Nb₂VPd₉ (No. 123), v_Nb⁰, 24-atom cell by PBEsol → N(E) within ~0.4 eV of E_F 0.670 states/eV per atom, spin polarisation of the electronic states near the Fermi level 47.92 %, total spin magnetic moment of the cell 2.484 μ_B, largest on-site spin moment 1.578 μ_B